Simulation summary

amorphous In-Ga-Zn-O (In:Ga:Zn = 4:1:1), In atom (neighbours O at 2.06, 2.11, 2.13, 2.23 and 2.25 Å; nearest metal In at 3.11 Å; 4.75 Å from the defect) at an O vacancy (charge +1; the missing O was bonded to 2 In and 1 Ga; nearest metals In at 1.5 Å, Ga at 2.6 Å, In at 2.7 Å, Zn at 3.2 Å and In at 4.7 Å)
functional: HSE06 on r2SCAN geometries
remark: a learned potential made the glass; this form is never the stable one in HSE06
s-orbital spin population in the atom's PAW sphere: 0.001 electrons
p-orbital spin population in the atom's PAW sphere: 0.001 electrons
d component of the site-projected spin magnetisation (PAW sphere): 0.000 electrons

amorphous In-Ga oxide (In:Ga = 1:1), O atom (neighbours In at 2.09 Å (which has 5 O), In at 2.12 Å (5 O), In at 2.14 Å (6 O); 2.78 Å from the defect) at an O vacancy holding two H (charge +1; as H2; the missing O was bonded to 3 Ga; nearest metals Ga at 1.8 Å, Ga at 2.2 Å, Ga at 2.3 Å, Ga at 3.3 Å and In at 3.4 Å)
functional: LAK on r2SCAN geometries
remark: a learned potential made the glass; it may ionize in a larger cell; this form is never the stable one in HSE06
s-orbital spin population in the atom's PAW sphere: 0.006 electrons
p-orbital spin population in the atom's PAW sphere: 0.031 electrons

amorphous In-Zn mixed oxide with a molar In-to-Zn ratio of 1:1, O atom (neighbours Zn at 1.95 Å (which has 4 O), Zn at 1.97 Å (4 O), In at 2.10 Å (6 O), In at 2.38 Å (6 O); 2.36 Å from the defect) at interstitial H (charge 0; as H on metal; nearest metals Zn at 1.7 Å, Zn at 1.8 Å, In at 3.0 Å, In at 3.1 Å and Zn at 3.2 Å)
functional: LAK on r2SCAN geometries
remark: a learned potential made the glass; the structure isn't a minimum in HSE06; this form is never the stable one in HSE06
s-orbital spin population in the atom's PAW sphere: 0.005 electrons
p-orbital spin population in the atom's PAW sphere: 0.126 electrons

a-InGaZnO<sub>4</sub> model prepared by cooling at 270 K/ps, In atom (neighbours O at 2.16, 2.23, 2.25, 2.32 and 2.34 Å; nearest metal Ga at 2.97 Å; 2.08 Å from the defect) with the most spin in its sphere at an O vacancy (charge +1; the missing O was bonded to 3 In and 1 Ga; nearest metals In at 2.1 Å, In at 2.3 Å, Ga at 2.7 Å, In at 2.8 Å and In at 3.6 Å)
functional: LAK on r2SCAN geometries
remark: a learned potential made the glass; it may ionize in a larger cell; this form is never the stable one in HSE06
s-orbital spin population in the atom's PAW sphere: 0.178 electrons
p-orbital spin population in the atom's PAW sphere: 0.080 electrons
d component of the site-projected spin magnetisation (PAW sphere): -0.004 electrons

amorphous Ga-Zn mixed oxide with a molar Ga-to-Zn ratio of 1:1, O atom (neighbours Ga at 1.89 Å (which has 3 O), Zn at 1.99 Å (4 O), Zn at 1.99 Å (4 O), Zn at 2.11 Å (4 O); 3.16 Å from the defect) at an O vacancy holding one H (charge 0; as H on metal; the missing O was bonded to 2 Ga and 1 Zn; nearest metals Ga at 1.9 Å, Ga at 1.9 Å, Zn at 2.0 Å, Ga at 3.6 Å and Ga at 3.6 Å)
functional: LAK on r2SCAN geometries
remark: a learned potential made the glass; it may ionize in a larger cell; this form is never the stable one in HSE06
s-orbital spin population in the atom's PAW sphere: 0.008 electrons
p-orbital spin population in the atom's PAW sphere: 0.045 electrons

Ga<sub>2</sub>O<sub>3</sub> in the amorphous phase, Ga atom (neighbours O at 1.83, 1.85 and 1.94 Å; nearest metal Ga at 3.06 Å; 1.91 Å from the defect) with the most spin in its sphere at an O vacancy (charge +1; the missing O was bonded to 3 Ga; nearest metals Ga at 1.9 Å, Ga at 2.2 Å, Ga at 2.6 Å, Ga at 2.7 Å and Ga at 2.9 Å)
functional: r2SCAN meta-GGA
remark: a learned potential made the glass; this form is never the stable one in HSE06
s-orbital spin population in the atom's PAW sphere: 0.149 electrons
p-orbital spin population in the atom's PAW sphere: 0.111 electrons
d component of the site-projected spin magnetisation (PAW sphere): 0.002 electrons

amorphous In-Ga mixed oxide with a molar In-to-Ga ratio of 3:1, In atom (neighbours O at 2.04, 2.04, 2.06 and 2.20 Å; nearest metal Ga at 3.20 Å; 2.06 Å from the defect) at an O vacancy (charge +1; the missing O was bonded to 3 In and 1 Ga; nearest metals Ga at 1.9 Å, In at 2.1 Å, In at 2.4 Å, In at 2.5 Å and In at 3.7 Å)
functional: r2SCAN meta-GGA
remark: a learned potential made the glass; this form is never the stable one in HSE06
s-orbital spin population in the atom's PAW sphere: 0.014 electrons
p-orbital spin population in the atom's PAW sphere: 0.020 electrons
d component of the site-projected spin magnetisation (PAW sphere): 0.012 electrons

amorphous Ga-Zn oxide (Ga:Zn = 2:1), Ga atom (neighbours O at 1.81, 1.84, 1.87 and 1.91 Å; nearest metal Zn at 2.77 Å; 4.71 Å from the defect) at an O vacancy (charge +1; the missing O was bonded to 2 Ga and 1 Zn; nearest metals Zn at 1.9 Å, Ga at 2.1 Å, Ga at 2.3 Å, Ga at 3.5 Å and Zn at 3.8 Å)
functional: LAK on r2SCAN geometries
remark: a learned potential made the glass; this form is never the stable one in HSE06
s-orbital spin population in the atom's PAW sphere: 0.002 electrons
p-orbital spin population in the atom's PAW sphere: 0.002 electrons
d component of the site-projected spin magnetisation (PAW sphere): 0.001 electrons

amorphous Ga-Zn mixed oxide with a molar Ga-to-Zn ratio of 1:2, O atom (neighbours Ga at 1.86 Å (which has 3 O), Zn at 1.92 Å (4 O), Zn at 2.01 Å (5 O), Zn at 2.07 Å (4 O); 2.94 Å from the defect) at an O vacancy (charge +1; the missing O was bonded to 1 Ga and 2 Zn; nearest metals Ga at 1.9 Å, Zn at 2.2 Å, Zn at 2.3 Å, Zn at 3.3 Å and Zn at 3.4 Å)
functional: LAK on r2SCAN geometries
remark: a learned potential made the glass; this form is never the stable one in HSE06
s-orbital spin population in the atom's PAW sphere: 0.006 electrons
p-orbital spin population in the atom's PAW sphere: 0.046 electrons

amorphous In-Ga mixed oxide with a molar In-to-Ga ratio of 1:5, O atom (neighbours Ga at 1.85 Å (which has 4 O), Ga at 2.16 Å (5 O), In at 2.18 Å (4 O), Ga at 2.33 Å (6 O); 2.43 Å from the defect) at an O vacancy holding one H (charge 0; as H on metal; the missing O was bonded to 3 Ga; nearest metals Ga at 1.8 Å, Ga at 2.1 Å, Ga at 2.3 Å, Ga at 3.2 Å and Ga at 3.3 Å)
functional: HSE06 on r2SCAN geometries
remark: a learned potential made the glass; it may ionize in a larger cell; this form is never the stable one in HSE06
s-orbital spin population in the atom's PAW sphere: 0.008 electrons
p-orbital spin population in the atom's PAW sphere: 0.072 electrons

amorphous In-Ga-Zn-O (In:Ga:Zn = 1:2:1), In atom (neighbours O at 2.08, 2.11, 2.13, 2.15 and 2.19 Å; nearest metal Ga at 3.14 Å; 5.27 Å from the defect) at an O vacancy (charge +1; the missing O was bonded to 2 Ga and 1 Zn; nearest metals Zn at 1.8 Å, Ga at 1.9 Å, Ga at 2.3 Å, Ga at 2.9 Å and Ga at 3.6 Å)
functional: HSE06 on r2SCAN geometries
remark: a learned potential made the glass; this form is never the stable one in HSE06
s-orbital spin population in the atom's PAW sphere: 0.005 electrons
p-orbital spin population in the atom's PAW sphere: 0.005 electrons
d component of the site-projected spin magnetisation (PAW sphere): 0.002 electrons

amorphous In-Ga-Zn-O (In:Ga:Zn = 3:1:2), In atom (neighbours O at 2.07, 2.11, 2.15, 2.19, 2.28 and 2.54 Å; nearest metal Ga at 3.12 Å; 5.23 Å from the defect) at an O vacancy (charge +1; the missing O was bonded to 3 In; nearest metals In at 2.1 Å, In at 2.3 Å, In at 3.0 Å, Zn at 3.4 Å and Zn at 3.4 Å)
functional: HSE06 on r2SCAN geometries
remark: a learned potential made the glass; it may ionize in a larger cell; this form is never the stable one in HSE06
s-orbital spin population in the atom's PAW sphere: 0.003 electrons
p-orbital spin population in the atom's PAW sphere: 0.000 electrons
d component of the site-projected spin magnetisation (PAW sphere): 0.000 electrons

amorphous In-Ga-Zn-O (In:Ga:Zn = 1:1:2), O atom (neighbours Zn at 1.95 Å (which has 5 O), Zn at 1.98 Å (4 O), In at 2.13 Å (4 O), Zn at 2.13 Å (4 O); 3.34 Å from the defect) at an O vacancy (charge +1; the missing O was bonded to 2 In and 2 Zn; nearest metals Zn at 1.9 Å, In at 2.0 Å, In at 2.5 Å, Zn at 3.0 Å and Ga at 3.4 Å)
functional: r2SCAN meta-GGA
remark: a learned potential made the glass; this form is never the stable one in HSE06
s-orbital spin population in the atom's PAW sphere: 0.005 electrons
p-orbital spin population in the atom's PAW sphere: 0.066 electrons

amorphous Ga-Zn mixed oxide with a molar Ga-to-Zn ratio of 1:5, Zn atom (neighbours O at 1.85, 1.96, 2.09 and 2.13 Å; nearest metal Zn at 2.80 Å; 5.38 Å from the defect) at an O vacancy (charge +1; the missing O was bonded to 4 Zn; nearest metals Zn at 1.8 Å, Zn at 1.9 Å, Zn at 2.0 Å, Zn at 2.4 Å and Zn at 3.1 Å)
functional: LAK on r2SCAN geometries
remark: a learned potential made the glass; this form is never the stable one in HSE06
s-orbital spin population in the atom's PAW sphere: 0.002 electrons
p-orbital spin population in the atom's PAW sphere: 0.002 electrons
d component of the site-projected spin magnetisation (PAW sphere): 0.002 electrons

amorphous In-Ga-Zn-O (In:Ga:Zn = 1:3:6), In atom (neighbours O at 2.11, 2.12, 2.15 and 2.21 Å; nearest metal Ga at 3.24 Å; 2.31 Å from the defect) with the most spin in its sphere at an O vacancy (charge +1; the missing O was bonded to 3 In and 1 Zn; nearest metals In at 2.3 Å, Zn at 2.5 Å, In at 2.5 Å, In at 2.6 Å and In at 3.0 Å)
functional: LAK on r2SCAN geometries
remark: a learned potential made the glass; it may ionize in a larger cell; this form is never the stable one in HSE06
s-orbital spin population in the atom's PAW sphere: 0.101 electrons
p-orbital spin population in the atom's PAW sphere: 0.037 electrons
d component of the site-projected spin magnetisation (PAW sphere): 0.004 electrons

amorphous In-Ga-Zn-O (In:Ga:Zn = 5:1:6), In atom (neighbours O at 2.07, 2.10, 2.14 and 2.14 Å; nearest metal Zn at 3.01 Å; 2.26 Å from the defect) at an O vacancy (charge +1; the missing O was bonded to 3 In and 1 Zn; nearest metals Zn at 1.8 Å, In at 2.3 Å, In at 2.5 Å, In at 2.8 Å and In at 2.9 Å)
functional: r2SCAN meta-GGA
remark: a learned potential made the glass; it may ionize in a larger cell; this form is never the stable one in HSE06
s-orbital spin population in the atom's PAW sphere: 0.038 electrons
p-orbital spin population in the atom's PAW sphere: 0.033 electrons
d component of the site-projected spin magnetisation (PAW sphere): 0.012 electrons

amorphous In-Ga-Zn oxide (In:Ga:Zn = 1:3:2), O atom (neighbours Ga at 1.85 Å (which has 4 O), Ga at 1.96 Å (5 O), In at 2.17 Å (4 O); 3.23 Å from the defect) at an O vacancy (charge +1; the missing O was bonded to 2 In and 2 Zn; nearest metals In at 2.0 Å, Zn at 2.1 Å, Zn at 2.3 Å, In at 2.8 Å and Zn at 3.2 Å)
functional: HSE06 on r2SCAN geometries
remark: a learned potential made the glass; this form is never the stable one in HSE06
s-orbital spin population in the atom's PAW sphere: 0.008 electrons
p-orbital spin population in the atom's PAW sphere: 0.083 electrons

amorphous In-Ga-Zn-O (In:Ga:Zn = 4:2:3), O atom (neighbours Ga at 1.83 Å (which has 3 O), In at 2.11 Å (6 O), In at 2.14 Å (4 O); 2.7 Å from the defect) at an O vacancy holding one H (charge 0; as H on metal; the missing O was bonded to 1 In, 1 Ga and 2 Zn; nearest metals In at 1.7 Å, In at 2.2 Å, In at 2.3 Å, Zn at 2.9 Å and Ga at 3.4 Å)
functional: r2SCAN meta-GGA
remark: a learned potential made the glass; this form is never the stable one in HSE06
s-orbital spin population in the atom's PAW sphere: 0.004 electrons
p-orbital spin population in the atom's PAW sphere: 0.036 electrons

amorphous In-Ga-Zn-O (In:Ga:Zn = 5:1:3), Zn atom (neighbours O at 1.95, 1.98, 2.00 and 2.01 Å; H at 1.79 Å; nearest metal Ga at 2.84 Å; 1.79 Å from the defect) at interstitial H (charge 0; as H on metal; nearest metals Zn at 1.8 Å, In at 2.0 Å, In at 2.7 Å, Zn at 2.9 Å and Zn at 3.6 Å)
functional: HSE06 on r2SCAN geometries
remark: a learned potential made the glass; the structure isn't a minimum in HSE06; this form is never the stable one in HSE06
s-orbital spin population in the atom's PAW sphere: -0.012 electrons
p-orbital spin population in the atom's PAW sphere: -0.006 electrons
d component of the site-projected spin magnetisation (PAW sphere): 0.068 electrons

amorphous Ga-Zn mixed oxide with a molar Ga-to-Zn ratio of 5:1, Ga atom (neighbours O at 1.86, 1.88, 1.89 and 1.90 Å; nearest metal Ga at 2.95 Å; 4.06 Å from the defect) at an O vacancy (charge +1; the missing O was bonded to 3 Ga; nearest metals Ga at 1.9 Å, Ga at 2.1 Å, Ga at 2.2 Å, Zn at 2.9 Å and Ga at 3.0 Å)
functional: LAK on r2SCAN geometries
remark: a learned potential made the glass; it may ionize in a larger cell; this form is never the stable one in HSE06
s-orbital spin population in the atom's PAW sphere: 0.007 electrons
p-orbital spin population in the atom's PAW sphere: 0.004 electrons
d component of the site-projected spin magnetisation (PAW sphere): 0.001 electrons

amorphous In-Ga-Zn-O (In:Ga:Zn = 3:2:1), H atom (neighbours In at 2.02 Å (which has 5 O), In at 2.16 Å (5 O), In at 2.32 Å (4 O); nearest O at 2.53 and 2.81 Å) at an O vacancy holding one H (charge 0; as H on metal; the missing O was bonded to 3 In; nearest metals In at 2.0 Å, In at 2.3 Å, In at 2.5 Å, In at 3.0 Å and In at 3.5 Å)
functional: r2SCAN meta-GGA
remark: a learned potential made the glass; it may ionize in a larger cell; this form is never the stable one in HSE06
s-orbital spin population in the atom's PAW sphere: 0.026 electrons

amorphous In-Ga-Zn oxide (In:Ga:Zn = 2:1:3), In atom (neighbours O at 2.07, 2.10, 2.15 and 2.25 Å; nearest metal Zn at 2.95 Å; 1.9 Å from the defect) with the most spin in its sphere at an O vacancy (charge +1; the missing O was bonded to 2 In, 1 Ga and 1 Zn; nearest metals In at 1.9 Å, Zn at 2.2 Å, Ga at 2.3 Å, In at 2.8 Å and Zn at 3.7 Å)
functional: r2SCAN meta-GGA
remark: a learned potential made the glass; this form is never the stable one in HSE06
s-orbital spin population in the atom's PAW sphere: 0.085 electrons
p-orbital spin population in the atom's PAW sphere: 0.079 electrons
d component of the site-projected spin magnetisation (PAW sphere): 0.006 electrons

amorphous In-Ga-Zn-O (In:Ga:Zn = 2:1:1), In atom (neighbours O at 2.11, 2.12, 2.17, 2.20 and 2.21 Å; nearest metal Ga at 3.10 Å; 4.76 Å from the defect) at an O vacancy holding one H (charge 0; as H on metal; the missing O was bonded to 1 In, 1 Ga and 1 Zn; nearest metals Zn at 2.0 Å, Ga at 2.2 Å, In at 2.2 Å, Ga at 3.0 Å and Zn at 3.5 Å)
functional: HSE06 on r2SCAN geometries
remark: a learned potential made the glass; the structure isn't a minimum in HSE06; it may ionize in a larger cell; this form is never the stable one in HSE06
s-orbital spin population in the atom's PAW sphere: 0.005 electrons
p-orbital spin population in the atom's PAW sphere: 0.007 electrons
d component of the site-projected spin magnetisation (PAW sphere): 0.005 electrons

amorphous In-Zn mixed oxide with a molar In-to-Zn ratio of 1:5, Zn atom (neighbours O at 1.93, 1.93, 2.03 and 2.04 Å; nearest metal Zn at 2.82 Å; 4.08 Å from the defect) at an O vacancy holding two H (charge +1; as two H on metals; the missing O was bonded to 4 Zn; nearest metals Zn at 1.8 Å, Zn at 1.9 Å, Zn at 2.3 Å, Zn at 2.4 Å and Zn at 3.1 Å)
functional: LAK on r2SCAN geometries
remark: a learned potential made the glass; the structure isn't a minimum in HSE06; this form is never the stable one in HSE06
s-orbital spin population in the atom's PAW sphere: -0.002 electrons
p-orbital spin population in the atom's PAW sphere: 0.003 electrons
d component of the site-projected spin magnetisation (PAW sphere): 0.015 electrons